First-principles data

gaseous TeO2Cl, name: chlorodioxotellurium; ωB97X-D3(BJ); shortest Te-O distance (center to ligand) 1.766 Å; longest Te-O distance (center to ligand) 1.914 Å; Te-Cl distance 2.320 Å; smallest Cl-Te-O angle 97 degrees; largest Cl-Te-O angle 103 degrees; O-Te-O angle 105 degrees